| compound | space group | method | energy of mixing from CdTe and HgTe in the P42/mnm structure [meV/atom] |
|---|---|---|---|
| CdHg3Te4 | Amm2 | GGA-PBEsol | 3.431 |